* Cs₂MoOBr₅ (No. 107), S substitutional on O (SO), 1-in-4 replacement: r2SCAN+rVV10 net spin moment of the cell 4 μB, largest spin moment on one atom 0.781 μB
* InSiTe₃ (No. 12), isolated sheet, 2 layers thick: rVV10 ionization potential 5.32 eV
* Hf₃Au₂Al (No. 227), neutral Au antisite on the Al site (AuAl), 24-atom supercell, referenced to the pure elements: PBEsol formation energy 0.85 eV
* SiO2 (P6322), Pb substituting for Si, 1 in 12: DD-RSH-CAM calculated widest gap near the Fermi level 8.220 eV, calculated gap between filled and empty levels 8.220 eV [measured: undoped SiO2 (phase not stated): band gap 9.0 eV (300 K)]
* Ni₅Si, film with its surfaces parallel to the (010) planes, ≈11 Å thick, Ni → Pt substitution at the outermost Ni sites: LDA magnetic moment 0.00 μB/atom
* Sc4NiCu3 (P4/mmm): PBEsol formation energy -0.33 eV/atom
* LuCrO₄ (No. 141), neutral vacancy on the O sublattice (VO), periodic cell with 36 atoms: PBEsol density of states within about 0.4 eV of the Fermi level 0.410 states/eV per atom, spin polarisation near the Fermi level 95.46 %, net spin moment of the cell 8 μB, largest spin moment on one atom 1.811 μB
* TaWMo₂, film with its surfaces parallel to the (010) planes, ~9 Å thick, indexed on the ordered crystal's axes, outermost Mo replaced by Ti: r2SCAN density of states within about 0.2 eV of the Fermi level 1.026 states/eV per atom
* WMo₂Si₆(010) surface (No. 69), 7.8 Å thick film: PBEsol calculated band gap 0.00 eV
* Cr₃WMo₂C₆ (No. 156), neutral vacancy on the C sublattice (VC) (site 2 of 6), periodic cell with 48 atoms: r2SCAN+SOC density of states within about 0.4 eV of the Fermi level 0.309 states/eV per atom
* Li2B2S5 (Cmcm), C substituting for B, 1 in 8: PBEsol+D3(BJ) net spin moment of the cell 1 μB, largest spin moment on one atom 0.188 μB
* Hf₂ZrNbN₄ (No. 25), neutral vacancy on the Nb sublattice (VNb), 32-atom supercell, referenced to the pure elements: r2SCAN formation energy 0.54 eV